Computed values

bare Ru(0001) surface, surface Ru atom (bonded to 9 Ru, and to I and Hf of the adsorbate; 0.1 Å above the adsorbate-free surface's top heavy atom; one of 2 alike) beside intact adsorbed HfI4, coverage 0.99 × 10¹⁴ cm⁻² | r2SCAN+rVV10 (remark: partly dissociated, with a bond stretched by over 18%) | Ru-Ru bond length (min) 2.61 Å | longest Ru–Ru bond length 2.80 Å | length of the Ru-I bond to the adsorbed species 2.75 Å | length of the Ru-Hf bond to the adsorbed species 2.76 Å